When the reaction Ru(CH2CHCHCH2)(PhEt)* → Ru(PhEt)* + CH2CHCHCH2* on Ru(0001) precovered with 0.6 PhEt per nm² (1.59 nm² cell, PhEt: ethylbenzene) is calculated with optB88-vdW//rev-vdW-DF2 (remark: the same calculation in rev-vdW-DF2 missed its lab check on clean surfaces' barriers; a bond is so stretched that an adsorbate may be little more than its pieces; the barrier may be far too high, as the path may not begin at the reactant's lowest pose; DFT didn't follow the whole path), the intrinsic activation energy of the surface step, from the adsorbed reactant is 0.81 eV. When the dissociation of adsorbed CH₃OH into adsorbed CH₃O and H on CO-precovered Mo(110) (12.5 CO per nm²) (surface cell area 1.12 nm²) is calculated with optB88-vdW//rev-vdW-DF2 (remark: the same calculation in rev-vdW-DF2 missed its lab check on clean surfaces' barriers), the intrinsic activation energy of the surface step, from the adsorbed reactant is 0.64 eV, the reverse reaction barrier with respect to separately adsorbed products is 1.46 eV and the ΔEa,app (covered − clean), with gas-phase reference states is 0.81 eV. We ran r²SCAN+rVV10//rev-vdW-DF2 on the reaction Ir(cyclo[CH2CHCHCHCHCH])* → Ir* + cyclo[CH2CHCHCHCHCH]* on Ir(100) (remark: the same calculation in rev-vdW-DF2 missed its lab check; an earlier saddle may be higher) and found that its intrinsic activation energy of the surface step, from the adsorbed reactant is 0.57 eV. We ran r²SCAN+rVV10//rev-vdW-DF2 on the reaction Al(Me-amd)Cl* → Al(Me-amd)* + Cl* on Al-terminated Ni2Al3(10-11) (Me-amd: N,N'-dimethylacetamidinate) (remark: the same calculation in rev-vdW-DF2 missed its lab check) and found that its intrinsic activation energy of the surface step, from the adsorbed reactant is 0.93 eV. We ran rev-vdW-DF2 on the MoSi₂(110) surface step CH₃OH(a) → CH₃O(a) + H(a) (tetragonal phase, Mo/Si-terminated) (remark: this method missed its lab check) and found that its intrinsic activation energy of the surface step, from the adsorbed reactant is 0.94 eV and its saddle-point energy with respect to the gaseous reactant is 0.06 eV. When Hf(NH₃)Br₃* → Hf(NH₂)Br₃* + H* on Hf/N-terminated HfN(100) is calculated with RPBE//rev-vdW-DF2 (remark: the barrier may be too low, as DFT didn't follow the whole path), the intrinsic activation energy of the surface step, from the adsorbed reactant is 0.33 eV. When the reaction Rh(EtCp)(cod)* → Rh(cyclo[CCH2CH2CHCHCH2CH2CH])(EtCp)* + H* on Rh(211) (cod: 1,5-cyclooctadiene) is calculated with optB88-vdW//rev-vdW-DF2 (remark: the same calculation in rev-vdW-DF2 missed its lab check; an adsorbate's ring lies on the surface, and has nearly left its metal), the intrinsic activation energy of the surface step, from the adsorbed reactant is 0.55 eV. We ran r²SCAN+rVV10//rev-vdW-DF2 on the reaction Cu(P(CH3)3)(Cp)* → Cu(cyclo[CCHCHCHCH])(P(CH3)3)* + H* on Al-terminated θ-CuAl2(001) precovered with 3.3 (Cp) per nm² (surface cell area 1.83 nm²) (remark: the same calculation in rev-vdW-DF2 missed its lab check on clean surfaces' barriers; the surface itself rearranges; the layer rearranges into a higher form than its reference, and a lower one may exist; the search may have missed a lower arrangement of the layer) and found that its intrinsic activation energy of the surface step, from the adsorbed reactant is 0.99 eV.